* Y₄Ti₃SnO₁₄ in R3̄m: r²SCAN hydrostatic pressure coefficient of the energy gap 8.7 meV/GPa, theoretical volume deformation potential of the band gap aV -1.73 eV, theoretical direct-gap volume deformation potential aV -1.28 eV, modulus of hydrostatic compression 198 GPa
* LaWO₄F in C2/m: r²SCAN hydrostatic pressure coefficient of the energy gap -3.3 meV/GPa, theoretical volume deformation potential of the band gap aV 0.21 eV, modulus of hydrostatic compression 63.4 GPa
* SrSbS₂F in P4/nmm: r²SCAN+rVV10 hydrostatic pressure coefficient of the energy gap -33.9 meV/GPa, theoretical volume deformation potential of the band gap aV 1.85 eV, theoretical direct-gap volume deformation potential aV 1.85 eV, modulus of hydrostatic compression 54.6 GPa
* vacancy-ordered double perovskite Rb₂ZrCl₆: r²SCAN+rVV10 hydrostatic pressure coefficient of the energy gap -60.7 meV/GPa, theoretical volume deformation potential of the band gap aV 1.10 eV, theoretical direct-gap volume deformation potential aV 1.10 eV, modulus of hydrostatic compression 18.1 GPa
* Na₂TlSb in Fm3̄m: r²SCAN+rVV10 hydrostatic pressure coefficient of the energy gap 8.3 meV/GPa, theoretical volume deformation potential of the band gap aV -0.24 eV, theoretical direct-gap volume deformation potential aV 0.52 eV, modulus of hydrostatic compression 29.3 GPa
* Nb₂FeRuAs₂ in Pm: r²SCAN hydrostatic pressure coefficient of the energy gap -4.6 meV/GPa, theoretical volume deformation potential of the band gap aV 0.92 eV, theoretical direct-gap volume deformation potential aV 0.92 eV, modulus of hydrostatic compression 199 GPa
* Sr2Cu2ZnO2S2 in I4/mmm: r²SCAN hydrostatic pressure coefficient of the energy gap 20.5 meV/GPa, theoretical volume deformation potential of the band gap aV -1.73 eV, theoretical direct-gap volume deformation potential aV -7.23 eV, modulus of hydrostatic compression 84.4 GPa
* half-Heusler LuNiSb in F-43m: r²SCAN hydrostatic pressure coefficient of the energy gap 4.4 meV/GPa, theoretical volume deformation potential of the band gap aV -0.47 eV, theoretical direct-gap volume deformation potential aV -2.12 eV, modulus of hydrostatic compression 105 GPa
* CaGeTe₂ in Pm: r²SCAN+rVV10 hydrostatic pressure coefficient of the energy gap -43.6 meV/GPa, theoretical volume deformation potential of the band gap aV 1.50 eV, theoretical direct-gap volume deformation potential aV 1.13 eV, modulus of hydrostatic compression 34.5 GPa
* K2MgPt2O6 in C2/m: r²SCAN hydrostatic pressure coefficient of the energy gap 35.2 meV/GPa, theoretical volume deformation potential of the band gap aV -3.14 eV, theoretical direct-gap volume deformation potential aV -2.83 eV, modulus of hydrostatic compression 89.4 GPa
* PdCr(NH₃)₄O₄ in I4₁/amd: r²SCAN+rVV10 hydrostatic pressure coefficient of the energy gap -91.3 meV/GPa, theoretical volume deformation potential of the band gap aV 3.04 eV, theoretical direct-gap volume deformation potential aV 2.88 eV, modulus of hydrostatic compression 33.3 GPa
* C10H4I2O3 in P-1: r²SCAN+rVV10 hydrostatic pressure coefficient of the energy gap -206 meV/GPa, theoretical volume deformation potential of the band gap aV 2.72 eV, theoretical direct-gap volume deformation potential aV 2.59 eV, modulus of hydrostatic compression 13.2 GPa